Computed values

Q: What does a mean-field microkinetic model on optB88-vdW//rev-vdW-DF2 (worse than guessing on published processes) give for thermal ALD of Pt on Pt(111) from PtF6, then CH3OH (doses: 10 Pa for 2 s then 100 Pa for 10 s, with 5 s purges) (remark: this model missed its lab check; depends on steps whose barriers are unknown; near this end, the outcome rests on a by-product's vapour pressure, which is very unsure)?
A: The lowest temperature of the ALD window (scanned from 50 to 400 °C) is 125 °C.